Crystal	Space group	Theory	Formation energy per atom [eV per atom]
TiV4Pt3	Cmmm	PBEsol	-0.46